Calculated properties

a germanium dangling bond back-bonded to three germanium atoms near the interface of GeO2 with Ge(001) (0.9 Å into the Ge from interface 1, total charge 0, reaction: Ge• + H2O → Ge-OH + H) was studied in r²SCAN+rVV10 (remark: one path at one site in one model; the bonds that change differ from those named; the released atom ends up bonded, not free; may include a change elsewhere in the stack; not checked against measurements), where its energy of the transition state with respect to the neutral dangling bond plus free H2O equals 1.22 eV and its EFS − E(DB⁰) − E(H2O, gas) equals 0.84 eV.